First-principles data

Task: estimate the PBE0@PBE result for Al<sub>2</sub>BN<sub>3</sub>(100) (space group Cmc2<sub>1</sub>) (13.4 Å thin film).
Answer: calculated bandgap energy 4.73 eV

Q: What does HSE06@PBE give for a 2D form of ordered W<sub>0.5</sub>Mo<sub>0.5</sub>TeSe?
A: The calculated bandgap energy is 1.77 eV.